Computed values

At the rev-vdW-DF2 level, MoCl3(ads) → MoCl2(ads) + Cl(ads) on Mo3Si(110) (Si termination, Si precoverage 17.7 nm⁻²) (1.35 nm² cell) (remark: the surface itself rearranges; the search may have missed a lower arrangement of the layer) shows a d(Mo–Cl) at the transition state for the bond being cleaved of 3.14 Å, an absolute value of the transition-state imaginary frequency, frozen slab of 24 cm⁻¹, a net Bader charge of the adsorbate at the transition state of -1.32 e and a ZPVE correction to the forward barrier height of -0.01 eV.